According to PBE, CaZrAg₂Pb₂ (P-62m) (P = 6 GPa) has a cell length a of 7.170 Å, a lattice constant c of 9.088 Å, a ρ of 9.375 g/cm^3, an avg. NN distance rNN of 2.890 Å, a minimum first-shell coordination distance d_min of Pb of 2.789 Å and a longest Pb–X distance (X = first-shell neighbor) of 3.178 Å.